compound; space group; theory; permittivity at 633 nm (ε1); permittivity at 633 nm (ε2)
tetragonal YZr4Ru5; P4/mmm; r2SCAN; 1.8; 22
orthorhombic Tl3SbO7; Cmcm; r2SCAN; 6.3; 2.3
monoclinic Ba2PdP2; C2/m; r2SCAN+rVV10; 4.7; 8.4
Cu4Au4Sn; I4/m; r2SCAN; -12; 12
monoclinic Zr6NbAl5; P2/m; r2SCAN; -1.3; 26
La8InAl2; Immm; r2SCAN; -10; 24
hexagonal Sc3CoGa3Sn2; P-62m; r2SCAN; 12; 22
hexagonal CaLaPd4Ge2; P-6m2; r2SCAN; -2.5; 6.4